Calculated properties

compound; case; theory; remark; E_pot − E_pot(slab at rest, projectile at ∞) [eV]
bare amorphous Al2O3; one impact of a neutral 50 eV Ar atom, incident along the normal, aimed at a point 0.1 Å from the highest Al atom, on a line that passes 0.10 Å from Al 0.5 Å below the top and 1.69 Å from O at the top, slab at 0 K, at the moment of the greatest force on the projectile; r2SCAN+rVV10 on r2SCAN geometries; "not checked against measurements; one trajectory, not a mean; a learned potential made the glass"; 24.26
free h-BN monolayer in vacuum; one impact of a neutral 35 eV Ar atom, incident along the normal, aimed at a point 0.1 Å from the middle of the widest gap between the top atoms, on a line that passes 1.35 Å from N at the top and 1.38 Å from B at the top, slab at 0 K, at the moment of the greatest force on the projectile; r2SCAN+rVV10 on r2SCAN geometries; "not checked against measurements; one trajectory, not a mean"; 16.18
bare amorphous InGaZnO4; one impact of a neutral 25 eV Cl atom, normal incidence, impact line 0.86 Å from an O atom 2.0 Å below the top and 1.02 Å from a Zn atom 2.0 Å below the top, slab at 0 K, at peak force on the projectile; PBEsol on r2SCAN geometries; "not checked against measurements; one trajectory, not a mean; a learned potential made the glass"; 11.13
slab of Si0.5Ge0.5(100)-(2×1) with one Cl at each end of every surface dimer; one impact of a neutral 50 eV Ar atom, perpendicular impact 0.1 Å from the topmost atom (Cl), trajectory 0.10 Å from Cl at +2.0 Å relative to the top and 0.75 Å from Ge at the top, substrate T = 0 K, at the time of greatest force on the projectile; r2SCAN meta-GGA; "not checked against measurements; one trajectory, not a mean"; 26.58